Calculated properties

YLuO3 (P-3m1, trigonal) (keeping the LaLuO3 lattice) was studied in DFT (PBE), where its CBM effective mass equals 0.40 m_e.
K4HgP2 (R-3m, rhombohedral) was studied in DFT-LDA, where its CBM effective mass equals 0.28 m_e.
Within DFT (PBEsol), CdZnW2O8 (P2, monoclinic) (remark: doubtful) is found to have a CBM effective mass of 1.91 m_e.
Within GLLB-SC, NaSbTe2 (R-3m, rhombohedral) is found to have a CBM effective mass of 0.17 m_e.
Within DFT (PBEsol), In3P2As (Cc) (remark: doubtful: the gap is so narrow that the bands may be inverted) is found to have a CBM effective mass of 0.02 m_e.
In experiments on unstrained SiC (alpha, wurtzite, P63mc), the electron mass is 0.6 m_e (300 K). 24R-SiC (+2% isotropic strain within the (0001) plane) was studied in vdW-DF, where its CBM effective mass equals 0.45 m_e.
Within DFT (PBEsol), ordered Hf0.75Zr0.25O2 (Pmm2, orthorhombic) (ε_[001] = -1%, uniaxial) is found to have a CBM effective mass of 0.76 m_e.
Within r2SCAN meta-GGA, BaFe2TiO6 (R3, rhombohedral) (+2% [0001] uniaxial strain, lateral dimensions fixed) (remark: doubtful) is found to have a CBM effective mass of 4.64 m_e.
Within rev-vdW-DF2, Ge2OF2 (C2/m) (remark: doubtful) is found to have a CBM effective mass of 1.40 m_e.
Cs2AlGaS4 (C2, monoclinic) (-2.4% isotropic strain within the (001) plane) was studied in DFT (PBEsol), where its CBM effective mass equals 0.37 m_e.
InGa2Al2As5 (Cm, monoclinic) (ε_[010] = +2%, uniaxial) was studied in r2SCAN meta-GGA, where its CBM effective mass equals 0.06 m_e.
Li2TaSbO6 (R3, rhombohedral) was studied in WC, where its CBM effective mass equals 0.70 m_e.
An ultrathin sheet of ZrSn2S5Se was studied in DFT (PBE) (remark: doubtful), where its CBM effective mass equals 0.39 m_e.
ordered Mg0.25Zn0.75O (Pmm2, orthorhombic) was studied in PBE+U, where its CBM effective mass equals 0.26 m_e.
Cd3HgS3Se (Pm, monoclinic) was studied in DFT (PBEsol), where its CBM effective mass equals 0.06 m_e.
Within r2SCAN meta-GGA, CaGe2O5 (P-1) (-1.5% uniaxial strain along [010]) is found to have a CBM effective mass of 0.35 m_e.